| formula | space group | case | theory | remark | result |
|---|---|---|---|---|---|
| MgAl2O4 spinel | #227 | +2% uniaxial strain parallel to [110] | rigid-ion Morse (force field) | - | total energy per atom referenced to zero strain 2.448 meV atom⁻¹; σ_uniaxial (tensile > 0) 4.106 GPa |
| In4AlGaP2As4 | #8 | (001) in-plane biaxial strain of +1.5% | PET-MAD-S 1.6+D3(BJ) (machine-learned potential) | - | total energy per atom referenced to zero strain 4.632 meV atom⁻¹; mean in-plane stress σ_∥ (positive = tensile) 1.931 GPa |
| In3N2P | #156 | +3% uniaxial strain parallel to [11-20] | HISS | - | total energy per atom referenced to zero strain 6.762 meV atom⁻¹; σ_uniaxial (tensile > 0) 3.971 GPa |
| 2H-WSe2 | P63/mmc | +5.4% shear strain between [11-20] and [0001] | MACE-MPA-0+D3(BJ) (machine-learned potential) | - | total energy per atom referenced to zero strain 3.098 meV atom⁻¹; σ_shear 0.797 GPa |
| wurtz-stannite Ag2CdSiS4 | - | (010) in-plane biaxial strain of -0.8% | GGA-PBEsol | - | total energy per atom referenced to zero strain 0.664 meV atom⁻¹; mean in-plane stress σ_∥ (positive = tensile) -0.613 GPa |
| ordered Sc0.5In0.25Al0.25N | #10 | +3.6% strain along the [100] axis, no transverse cell relaxation | r²SCAN | - | total energy per atom referenced to zero strain 16.57 meV atom⁻¹; σ_uniaxial (tensile > 0) 13.33 GPa |
| half-Heusler TiPdGe | - | (110) in-plane biaxial strain of +0.75% | vdW-DF-C09 | - | total energy per atom referenced to zero strain 1.178 meV atom⁻¹; mean in-plane stress σ_∥ (positive = tensile) 1.503 GPa |
| ordered AlAs0.4Sb0.6 | #166 | (11-20) in-plane biaxial strain of -3% | r²SCAN | doubtful | total energy per atom referenced to zero strain 14.57 meV atom⁻¹ |
| YGaF6 | #225 | (001) in-plane biaxial strain of -2% | PET-MAD-S 1.6+D3(BJ) (machine-learned potential) | - | total energy per atom referenced to zero strain 11.65 meV atom⁻¹; mean in-plane stress σ_∥ (positive = tensile) -5.882 GPa |
| HgTe | F-43m | +2% uniaxial strain along [111], other dimensions held | r²SCAN | - | total energy per atom referenced to zero strain 2.912 meV atom⁻¹; σ_uniaxial (tensile > 0) 1.303 GPa |
| Cd2Zn3O5 | Cm | -1.2% uniaxial strain along [100] | r²SCAN | - | total energy per atom referenced to zero strain 0.719 meV atom⁻¹; σ_uniaxial (tensile > 0) -1.416 GPa |
| rutile HfO2 | - | (001) in-plane biaxial strain of -2% | r²SCAN | - | total energy per atom referenced to zero strain 13.03 meV atom⁻¹; mean in-plane stress σ_∥ (positive = tensile) -8.370 GPa |
| MgBeGe2P4 | #82 | (110) biaxial strain, ε_∥ = +2%, ε_⊥ = 0 | PET-OMAD-S (machine-learned potential) | - | total energy per atom referenced to zero strain 8.644 meV atom⁻¹; mean in-plane stress σ_∥ (positive = tensile) 3.378 GPa |
| MgCd2S3 | #164 | (0001) biaxial strain, ε_∥ = -1.5%, ε_⊥ = 0 | r²SCAN | - | total energy per atom referenced to zero strain 5.984 meV atom⁻¹; mean in-plane stress σ_∥ (positive = tensile) -3.081 GPa |
| ordered Ga0.8Al0.2Sb | #44 | sheared by +2.25% between the [001] and [010] axes | GGA-PBEsol | - | total energy per atom referenced to zero strain 1.760 meV atom⁻¹; σ_shear 0.874 GPa |
| RaAuSeF | #129 | (110) in-plane biaxial strain of -1.5% | r²SCAN | - | total energy per atom referenced to zero strain 1.623 meV atom⁻¹; mean in-plane stress σ_∥ (positive = tensile) -0.744 GPa |
| Ba2SrPbPt2O6 | Cm | -0.8% biaxial strain in the (010) plane | SevenNet-l3i5 (machine-learned potential) | - | total energy per atom referenced to zero strain 1.249 meV atom⁻¹; mean in-plane stress σ_∥ (positive = tensile) -1.438 GPa |
| MoSTe | #160 | (0001) in-plane biaxial strain of -1% | rev-vdW-DF2 | - | total energy per atom referenced to zero strain 2.811 meV atom⁻¹; mean in-plane stress σ_∥ (positive = tensile) -2.076 GPa |
| K2Ca2BiAs | P4mm | -0.75% biaxial strain in the (001) plane | r²SCAN | - | total energy per atom referenced to zero strain 0.446 meV atom⁻¹; mean in-plane stress σ_∥ (positive = tensile) -0.265 GPa |
| Fe2CuAl3 | P4/mmm | +1.5% uniaxial strain along [110] | PET-OMat-S (machine-learned potential) | - | total energy per atom referenced to zero strain 1.959 meV atom⁻¹; σ_uniaxial (tensile > 0) 3.455 GPa |
| Al3BP3As | Pmm2 | +1% biaxial strain in the (001) plane | GFN1-xTB (tight binding) | - | total energy per atom referenced to zero strain 1.366 meV atom⁻¹; mean in-plane stress σ_∥ (positive = tensile) 1.136 GPa |
| ZnHfN2 | #156 | +4.5% uniaxial strain parallel to [0001] | rev-vdW-DF2 | - | total energy per atom referenced to zero strain 24.00 meV atom⁻¹; σ_uniaxial (tensile > 0) 14.16 GPa |
| wakefieldite (YVO4) | - | +1% uniaxial strain parallel to [001] | PET-OMAD-S (machine-learned potential) | - | total energy per atom referenced to zero strain 1.017 meV atom⁻¹; σ_uniaxial (tensile > 0) 2.450 GPa |
| MgZnO2 | Pmmn | +1.5% biaxial strain in the (100) plane, other dimensions held | GGA-PBEsol | - | total energy per atom referenced to zero strain 4.457 meV atom⁻¹; mean in-plane stress σ_∥ (positive = tensile) 5.789 GPa |